Computed values

compound  case  functional  result
[Ir(NH$_3$)$_3$(H$_2$O)$_3$]⁴⁺(aq)  octahedral structure, 2S + 1 = 2  B3LYP-D4/C-PCM with no outer waters  shortest bond length from Ir to ammonia 2.046 Å; longest bond length from Ir to ammonia 2.063 Å; r$_{min}$(Ir–O$_{water}$) 2.008 Å; maximum Ir–O(water) bond length 2.099 Å
[Ir(NH$_3$)$_4$(H$_2$O)$_2$]⁴⁺(aq)  octahedral structure, 2S + 1 = 2  B3LYP-D4/C-PCM with no outer waters  shortest bond length from Ir to ammonia 2.048 Å; longest bond length from Ir to ammonia 2.107 Å; Ir–O distance to the aqua ligand 2.016 Å
aqueous [Ir(NH3)5(H2O)]³⁺  octahedral, singlet  B3LYP-D4/C-PCM with no outer waters  shortest bond length from Ir to ammonia 2.065 Å; longest bond length from Ir to ammonia 2.105 Å; Ir–O distance to the aqua ligand 2.128 Å